Crystal & System & Functional & B 2s share of the extra electron's orbital in the fragmented anion [%] & B 2p share of the extra electron's orbital in the fragmented anion [%] & F 2p share of the extra electron's orbital in the fragmented anion [%] & Share of the extra electron's orbital in the fragmented anion that lies outside the free atoms' occupied shells [%] & Root-mean-square radius of the extra electron's orbital in the fragmented anion [Å] \\
\hline
gaseous BF2(NH3) & name: amminedifluoroboron & ωB97M-V//ωB97X-D3(BJ) & 51 & 21 & 11 & 12 & 1.7 \\